Formula & Space group & Case & Functional & Remark & Result \\
\hline
ordered Cd$_{0.25}$Zn$_{0.75}$O & P3m1 & neutral O monovacancy (VO) (site 3 of 4), 32-atom cell, from the pure elements & GGA-PBE & doubtful: it includes the strain energy of another functional's geometry & formation energy 1.43 eV \\
Heusler LiAg$_2$In & - & - & r²SCAN & doubtful & D(E) averaged from about 0.4 eV below to about 0.4 eV above E$_F$ 0.287 states/eV per atom \\
ordered MoTe$_{0.5}$S$_{1.5}$ & Cm & isolated sheet, 1 layer & PBE+D3(BJ) & doubtful & E$_{vac}$ − E$_{VBM}$ 5.03 eV \\
BC$_2$N & P222$_1$ & neutral C monovacancy (VC) (next to 2 C and 2 N), under -0.8% of biaxial strain in the (010) plane, 64-atom cell, from the pure elements & r²SCAN & - & formation energy 4.86 eV \\
Ga$_3$Al$_4$As$_7$ & Cm & Ga-site Sn (SnGa) (site 2 of 3), 1 in 9 & GGA-PBEsol & doubtful: it includes the strain energy of another functional's geometry & ΔE$_{sub}$ 1.23 eV \\
V3CrO4Br4 & - & sheet & PBE+rVV10L+U & doubtful: it includes the strain energy of another functional's geometry & E$_{mix}$ (reference: VOBr and CrOBr sheets of the same type) -16.67 meV per atom \\
AgCu$_2$Sn & P$\bar{6}$m2 & - & r²SCAN & - & cell parameter a 4.100 Å; length of lattice vector c 4.878 Å \\
ScGe$_2$SbSe$_5$ & P3m1 & - & LDA & doubtful & electron effective mass m* 0.55 m_e \\
cubic perovskite CaSnO3 & Pm-3m & Sr substituting for Ca, 1 in 8 & rev-vdW-DF2 & doubtful: it includes the strain energy of another functional's geometry & ΔE$_{sub}$ -0.60 eV \\
Sn3Ge2SiN8 & Pm & Bi substituting for Sn (site 3 of 3), 1 in 9 & GGA-PBE & - & ΔE$_{sub}$ 2.51 eV \\
(110) zinc-blende Si$_{0.5}$Ge$_{0.5}$ surface & - & 6.0 Å film, hydrogen-capped & SCAN & - & E$_{vac}$ − E$_{VBM}$ 4.96 eV \\
(100) Ga$_2$AlAsSb$_2$ surface & Imm2 & 8.6 Å film & GGA-PBE & - & computed min. direct gap 0.494 eV \\
B-type Sc$_2$O$_3$ & C2/m & neutral Sc monovacancy (VSc) (site 1 of 3), 30-atom cell & vdW-DF-cx & - & net spin magnetisation per cell 3 μB; largest on-site spin moment 0.597 μB \\
(11$\bar{2}$0) MgLu surface & P$\bar{6}$m2 & 8.2 Å film & GGA-PBE & doubtful: it includes the strain energy of another functional's geometry & surface energy γ 0.85 J/m^2 \\
(001) AgCuSn surface & I4/mmm & 18.9 Å film & LDA & doubtful: it includes the strain energy of another functional's geometry & surface energy γ 0.72 J/m^2 \\
(11$\bar{2}$0) Al$_3$AsSb$_2$ surface & P3m1 & 6.4 Å film & GGA-PBEsol & - & E$_{vac}$ − E$_{VBM}$ 5.07 eV \\